PBEsol run on Ca2ZnF6 (space group P-3m1) finished: formation enthalpy = -3.25 eV per atom
r2SCAN run on LaTaN2S (space group P4mm) finished: average electron effective mass = 0.49 m₀